compound; space group; functional; result
NaMg2GaTe4; Pnma, No. 62; r2SCAN+rVV10; total magnetic moment per atom 0.0 μ_B/atom
KHf3N4; R3m; DFT-r2SCAN; formation energy from the elements -1.6 eV atom⁻¹
magnesium tetrafluoroborate; P-3m1, No. 164; DFT-HSE06; computed E_gap 10.9 eV
RbAl4Sb3Te2; P-4m2, No. 115; r2SCAN+rVV10; total magnetic moment per atom 0.0 μ_B/atom
Rh5Ge3 (11-20); R-3m, No. 166; DFT-r2SCAN; γ_surf 1.7 J/m2
tantalum monosulfide (21-31); P-6m2, No. 187; DFT-r2SCAN; γ_surf 0.7 J/m2
Cs4Ag21Cd12; P-3; r2SCAN+rVV10; "mass per unit volume 6.88 g cm⁻³; energy relative to competing phases 28 meV per atom; cohesive energy 2.34 eV atom⁻¹; electronic DOS g(EF) 0.33 per eV per atom"
SiSBr2 (100); C2/c, No. 15; DFT-r2SCAN; E_vac − E_VBM 6.6 eV
LuWO4Br; P4/nmm, No. 129; DFT-r2SCAN; total magnetic moment per atom 0.0 μ_B/atom
Ni8RhGa; Cmmm, No. 65; DFT-r2SCAN; "highest magnetic moment on any atom 0.88 μB; saturation magnetization 0.60 T; unsigned degree of spin polarisation at EF 64 %; FM stabilisation energy against the most favourable competing order 17 meV per magnetic atom"
InMo2O4; P-1; a learned potential, on slabs that it relaxed and DFT didn't; "area-weighted surface energy of the Wulff shape (MLIP-relaxed slabs, no DFT relaxation) 0.44 J/m2; fractional contribution of the dominant facet family to the Wulff surface area, using MLFF-relaxed rather than DFT-relaxed slabs 72 %; equilibrium crystal shape (ECS) flatness (slabs relaxed by ML potential, not DFT) 5.69; elongation of the equilibrium crystal shape from slabs relaxed with a machine-learned potential rather than DFT 1.18; Wulff particle sphericity Ψ (surface slabs relaxed by a machine-learning force field, not DFT) 0.57"
NiPd3Hg4; P4/mmm, No. 123; DFT-r2SCAN; total magnetic moment per atom 0.0 μ_B/atom
CsPd14AgBS2; P1; DFT-PBEsol; "mass per unit volume 9.01 g cm⁻³; energy relative to competing phases 63 meV per atom; electronic DOS g(EF) 0.80 per eV per atom"
Ac2Te3O12; C2/c, No. 15; DFT-HSE06; formation energy from the elements -1.7 eV atom⁻¹
PbBiMn2AlO8; Cm; r2SCAN+U+rVV10; "G 47 GPa; modulus of elasticity 121 GPa"
MnCo4Ga3; Pmmm; DFT-r2SCAN; total magnetic moment per atom 0.6 μ_B/atom